## bare (0001) face of ruthenium, reaction HfCp(NMe2)3 → C11H22HfN3* + H* (by C-H scission; HfCp(NMe2)3 = (cyclopentadienyl)tris(dimethylamido)hafnium) at a full inhibitor layer of methanesulfonic acid (bound by MeSO3H → CH3SO3* + ½ H2; 5.7 per nm²), less one molecule per cell,, 1.57 nm² cell, gas at 10 Pa
transition-state theory on rev-vdW-DF2//r²SCAN+rVV10 results
remark: not checked against measurements; a product has no bond to the surface, and might desorb; assumes that the H is carried off; the inhibitors move aside, over an unknown barrier; with estimated vibrations
log10 of the net rate per site in s⁻¹, ignoring competing reactions (150 °C): -13.5
log10 of the net rate per site in s⁻¹, ignoring competing reactions (250 °C): -12.3
log10 of the net rate per site in s⁻¹, ignoring competing reactions (350 °C): -11.4

## isolated neutral Co–In atom pair, lowest electronic state found, relative to the separate atoms
scalar-relativistic CCSD(T) results
remark: not checked against measurements
interaction energy (1.6 Å apart): 10.80 eV
interaction energy (2 Å apart): 0.714 eV
interaction energy (2.2 Å apart): -0.625 eV